Q: What does ωB97M-V/SMD//B3LYP-D4 with 12 explicit outer waters plus a DLPNO-CCSD(T) correction found without them give for the formation of [Zn(C₃H₁₀N₂)(H₂O)₄]²⁺ from [Zn(H₂O)₆]²⁺ and C₃H₁₀N₂ with release of 2 H₂O in aqueous solution (ligand, in any protonation state: 1,3-diaminopropane) (remark: the same calculation in ωB97M-V/SMD missed its lab check; the method's mean absolute error on like measurements is 2.3 log units)?
A: The decadic logarithm of the complexation constant at 25 °C is 9.2.